At the the study of a defect (r²SCAN, against HSE06's band edges) level, the Mn_i defect in tetragonal CdCuAgGeSe4 (I-4, tetragonal) shows a midgap interstitial formation energy E_form relative to the elemental phase of -0.18 eV.
At the the study of a defect (r²SCAN, against HSE06's band edges) level, the Mg_i defect in scheelite-type erbium orthovanadate shows a midgap interstitial formation energy E_form relative to the elemental phase of -2.26 eV.